DFT results

Within DFT (r2SCAN), a H_i-H_i pair in c-boron arsenide (charge 0, C3v symmetry, local vibrational mode: the 4th highest of 6, 2-fold degenerate) (remark: the cell may be too small; may lie within the host's longitudinal optical band) is found to have a wave number within the harmonic approximation of 762 1/cm.
Within HSE06 (relaxed in HSE06), interstitial H in amorphous InGaZnO4 (cooled at 270 K/ps) (mean over sites) (remark: a learned potential made the glass; not checked against measurements; the RPA puts such levels lower in energy; some of its traps are shallow in r2SCAN, and may ionise in a larger cell) is found to have a (−1/+1) level's depth below the conduction band minimum of -0.49 eV and a position of the +1/-1 charge-state transition below the conduction band bottom, once each charge state has taken any downhill hop of -0.48 eV.
Within PBEsol ΔSCF on r2SCAN+rVV10 geometries, a Cl atom (bonded to Si, and to Ti of the surface; one of 4 alike) of intact adsorbed SiCl4 on bare TiN(100) (coverage 0.86 per nm²) (remark: not checked against measurements; at best metastable, as a reacted form is lower) is found to have a Cl 2p3/2 BE shift (after adding the work function of the surface without adsorbates, reference: Cl attached to Si in SiCl4 vapor) of -4.24 eV.
Within detailed balance with unit sticking on optB88-vdW//rev-vdW-DF2, Al(acac)(CH3)2/Ru(0001) (acac: acetylacetonate) (remark: the same calculation in rev-vdW-DF2 missed its lab check on binding energies; a pose with a barely broken bond is lower; some starts fell apart, so it may be short-lived) is found to have a log₁₀ of the desorption rate coefficient in s⁻¹ at 200 °C of -2.4, a log₁₀ of the desorption rate coefficient in s⁻¹ at 300 °C of 1.7 and a log₁₀ of the desorption rate coefficient in s⁻¹ at 400 °C of 4.6.
gaseous IrCl(PF3)2 (name: chlorobis(trifluorophosphine)iridium) was studied in binary-encounter-Bethe (BEB) theory on Hartree-Fock orbitals with an ωB97M-V threshold (remark: not checked against measurements; Hartree-Fock's electronic state may differ from DFT's), where its total ionization cross section at an incident electron energy of 70 eV equals 16.9 Å², its total ionization cross section at an incident electron energy of 100 eV equals 17.5 Å², its total ionization cross section at an incident electron energy of 200 eV equals 15.3 Å², its total ionization cross section at an incident electron energy of 500 eV equals 9.73 Å² and its total ionization cross section at an incident electron energy of 1000 eV equals 6.11 Å².
the gas-phase reaction Zn(iPr-fmd)2 → Zn(iPr-fmd) + iPr-fmd (iPr-fmd: N,N'-diisopropylformamidinato) was studied in r2SCAN-D4//PBE0-D3(BJ) (remark: not checked against measurements), where its bond-breaking enthalpy at 298 K equals 348.8 kJ mol⁻¹.
A Sc_Hf-H_i pair in m-hafnium dioxide (μ_tot(q = -1) = 1 μB, μ_tot(q = -2) = 0 μB) was studied in DD-r2SCAN (remark: one charge is never the lowest (negative U); the pair isn't bound at some charges; one vibration describes it poorly; the carrier changes its orbital on the way; from an extrapolated curve; such barriers missed their lab check, and real ones can be far lower), where its classical activation energy for electron capture at charge -1, from the CC diagram equals 0.06 eV.
Within hybrid DFT (HSE06), an O vacancy with 2 F added, near the interface between amorphous SiO2 and the amorphous InGaZnO4 beneath it (model 2) (1.2 Å into the a-InGaZnO4 from interface 1) (remark: one site in one model; not checked against measurements) is found to have a binding energy against dissociation into 2 free F atoms (positive = bound), with charge 0 conserved of 9.32 eV.
One H2O molecule in phosphosilicate glass (P/Si molar ratio 0.125, simulated as Si32P4O74) (at rest in the deepest energy well of a single cell, centered 2.53 Å from the closest atom of the undisturbed matrix, with a closest contact of 1.72 Å between H and O) was studied in r2SCAN+rVV10 (remark: the glass is a bond-switching model), where its highest harmonic vibrational wavenumber of the guest in the rigid glass equals 3840 1/cm, its guest harm. vib. freq. (2nd highest, glass fixed) equals 3530 1/cm, its 3rd highest harmonic vibrational wavenumber of the guest in the rigid glass equals 1630 1/cm, its 4th highest harmonic frequency of the guest (host atoms fixed) equals 630 1/cm, its 5th highest harmonic frequency of the guest (host atoms fixed) equals 470 1/cm and its 6th highest harmonic frequency of the guest (host atoms fixed) equals 270 1/cm.
polar orthorhombic (Pca21) Hf0.5Zr0.5O2 with Ce on 6.25% of the cation sites ((001) film at 0% biaxial strain, one quasi-random Hf15Zr15Ce2O64 cell) was studied in DFT (r2SCAN) (remark: not checked against measurements), where its lattice constant a equals 5.286 Å, its unit-cell parameter b equals 5.078 Å and its unit-cell parameter c equals 5.107 Å.
Within HSE06 (relaxed in HSE06), fluorine interstitial (F_i) in a-In-Ga-Zn-O with In:Ga:Zn = 4:1:1 (fluoride site at q = -1, bond lengths F–Zn 2.05 Å and F–In 2.19 Å, E_F at the CBM, referenced to ½F2) (remark: a learned potential made the glass; not checked against measurements; one site in one model) is found to have a formation energy of the defect in the -1 charge state of -2.78 eV.
An O atom (bonded to 1 In, 1 Ga and 2 Zn; 3.88 Å from the defect) at an O vacancy holding one H (charge +1; as H on metal; the missing O was bonded to 2 Ga and 1 Zn; nearest metals Ga at 1.9 Å, Zn at 1.9 Å, Ga at 2.4 Å, Ga at 2.4 Å and Ga at 3.4 Å) in amorphous InGaZnO_x (In/Ga/Zn molar ratio 2/1/1) was studied in HSE06 on r2SCAN geometries (remark: such values missed their lab check; a learned potential made the glass), where its ¹⁷O quadrupole coupling C_Q (eQV_zz/h) equals 2.39 MHz.